DFT results

Q: What does rev-vdW-DF2 give for the transition state of fluorine in-diffusion at the aluminum-terminated NiAl(100) surface (most weakly bound F adatom at a coverage of 10.6 atoms/nm² (7 per cell), the rest remaining adsorbed, between its most stable surface site and its most stable subsurface site within 2.15 Å of the surface) (remark: the saddle leads to a state with a displaced host atom)?
A: The height h of F above the top atoms of the bare surface is 0.10 angstrom, the shortest d(F–Al) is 1.74 angstrom, the distance from F to its nearest F neighbor in the adlayer is 2.36 angstrom and the AIM atomic charge q_F is -0.94 e.

Q: What does PBEsol ΔSCF on r²SCAN+rVV10 geometries give for a C atom (in C4H10NSi; bonded to 2 H and Si, and to 2 Ti of the surface) of reacted SiMe2(NMe2)2 (split into C4H10NSi (on Ti), 2 × H (on Ti) and C2H6N (on Ti)) on bare Ti(0001) surface (surface concentration Γ = 0.84 nm⁻²) (remark: its lab check passed, but had no case like this; other products may be lower)?
A: The C 1s core-level binding energy relative to EF (calibrated against one experimental peak) is 283.86 eV.

Q: What does r²SCAN+rVV10//rev-vdW-DF2 give for COOH/Rh(100) (remark: the same calculation in rev-vdW-DF2 missed its lab check)?
A: The formation energy referenced to gas-phase H2O, CH4 and H2 is 0.92 eV.

Task: estimate the r²SCAN on HSE06 geometries result for Cl on O's site next to Li on Ga's site in beta-Ga2O3 (C2/m) (charge 0, spin 1/2, on the Ga site with 4 O at a mean 1.84 Å and the O site with 3 Ga at a mean 1.91 Å, about C1 symmetry, nucleus: Ga with 6 O at 1.92 to 2.08 Å, 2.0 Å from the atom with the most spin).
Answer: ⁶⁹Ga quadrupolar coupling constant CQ 9.18 MHz and Voronoi spin population of the atom -0.006 electrons